DFT results

crystal, space group, system, theory, remark, formation energy with Fermi level in mid gap [eV], most stable charge with Fermi level in mid gap [e]
tetragonal MgSe2Zn, No. 115, "point defect C_{Mg}, atomically ordered alloy, each species in equilibrium with its pure elemental phase", r2SCAN+rVV10 with HSE06 band edges, not checked against measurements, 7.80, 0.00